Within rev-vdW-DF2, the loss of one Cl atom from adsorbed SiHCl to the Rh(111) surface, leaving SiH* and Cl* is found to have a Si-Cl distance in the transition state (breaking bond) of 2.65 Å, a magnitude of the transition state's imaginary frequency (rigid slab) of 59 cm-1, a net Bader charge on the adsorbate in the transition state of 0.50 e and a zero-point correction to the forward barrier of -0.02 eV.

H$_{3}$O⁺-mediated Sn–O bond hydrolysis in Sn(OH)$_{3}$–OSn(OH)$_{3}$ (SnO$_{2}$ cluster model) in aqueous solution (2 additional explicit water molecules, 1 M etchant, hydrolysis) was studied in r2SCAN-D4/SMD//B3LYP-D4 (remark: this method missed its lab check; the metal has fewer neighbors than in many solids, so may react far more easily than its film; the metal may hold too few waters; ωB97M-V's barriers on metals are below measured ones; forms with a further bridge, which can be much lower, were left out), where its Gibbs energy barrier at 25 °C (largest rise from the reactants or any minimum reached first) equals 55.9 kJ/mol and its log10 of the Eyring rate per bond in s⁻¹ (25 °C, 1 mol/L of etchant) equals 3.0.